Computed values

Calculations on a (010)-oriented surface of Pd₃B (No. 62) (Pd-terminated, with PdB beneath) with DFT-r2SCAN yield a Pd surface-atom displacement along the outward normal, referenced to the slab center of -0.07 angstrom.
Calculations on a (110)-oriented surface of KSb₄F₁₃ (No. 82) (terminated by a half-occupied layer of K, with F beneath) with DFT-r2SCAN yield a K surface-atom displacement along the outward normal, referenced to the slab center of -0.55 angstrom.
Calculations on a (210)-oriented surface of rock salt BaO (No. 225) (terminated by a half-occupied layer of BaO, with BaO beneath) with DFT-r2SCAN yield a Ba surface-atom displacement along the outward normal, referenced to the slab center of -0.03 angstrom and an O surface-atom displacement along the outward normal, referenced to the slab center of -0.26 angstrom.
Calculations on a (011)-oriented surface of ZnNi₄O₅ (No. 71) (terminated by a half-occupied layer of Zn, with O beneath) with r²SCAN+U yield a Zn surface-atom displacement along the outward normal, referenced to the slab center of -0.17 angstrom.
Calculations on a (100)-oriented surface of LaAuSe₂ (No. 57) (terminated by a half-occupied layer of Au, with Se beneath) with r²SCAN+rVV10 yield an Au surface-atom displacement along the outward normal, referenced to the slab center of -0.28 angstrom.
Calculations on a (100)-oriented surface of SmTiO₃ (No. 62) (terminated by 2 O, with Sm beneath) with r²SCAN+U yield an O surface-atom displacement along the outward normal, referenced to the slab center of -0.22 angstrom.
With DFT-r2SCAN, we obtain for a (010)-oriented surface of Ca₃In₂P₄ (No. 58) (Ca-terminated, with P beneath) a Ca surface-atom displacement along the outward normal, referenced to the slab center of -0.25 angstrom.
With DFT-r2SCAN, we obtain for a (010)-oriented surface of Y₂IrPtIn₄ (No. 38) (Y₂IrPtIn₄-terminated, with Y₂IrPtIn₄ beneath) an Y surface-atom displacement along the outward normal, referenced to the slab center of -0.20 angstrom, an In surface-atom displacement along the outward normal, referenced to the slab center of 0.14 angstrom, an Ir surface-atom displacement along the outward normal, referenced to the slab center of -0.16 angstrom and a Pt surface-atom displacement along the outward normal, referenced to the slab center of -0.10 angstrom.
Calculations on a (010)-oriented surface of LaPdAl₂ (No. 63) (La-terminated, with 2 Al beneath) with DFT-r2SCAN yield a La surface-atom displacement along the outward normal, referenced to the slab center of -0.20 angstrom.
Calculations on a (100)-oriented surface of Nb₂VSe₄ (No. 12) (terminated by a half-occupied layer of V, with Se beneath) with DFT-r2SCAN yield a V surface-atom displacement along the outward normal, referenced to the slab center of -0.38 angstrom.
With DFT-r2SCAN, we obtain for a (110)-oriented surface of Na₁₄LiBa₁₄N₆ (No. 225) (terminated by a half-occupied layer of Na, with 2 Ba, a half-occupied layer of Na, 2 Ba, a half-occupied layer of Na and 2 N beneath) a Na surface-atom displacement along the outward normal, referenced to the slab center of -0.44 angstrom.
With DFT-r2SCAN, we obtain for a (011)-oriented surface of CuIrSiS₄ (No. 74) (terminated by a half-occupied layer of Ir, with Cu beneath) an Ir surface-atom displacement along the outward normal, referenced to the slab center of -0.17 angstrom.